Fe2PtNi9 (P4/mmm) | DFT-LDA | magnetization M 0.89 Bohr magnetons per atom